Calculations on KTlZrF8 (C2/c) with derived from HSE06, and from the study of self-trapping (r2SCAN, with the carrier's self-interaction removed), with any spin-orbit correction yield a calculated band gap (including any spin-orbit correction) minus the self-trapped hole level depth of 1.64 eV.
With derived from HSE06, and from the study of self-trapping (r2SCAN, with the carrier's self-interaction removed), with any spin-orbit correction, we obtain for Na4CuCl5 (C2/m) a calculated band gap (including any spin-orbit correction) minus the self-trapped hole level depth of 2.81 eV.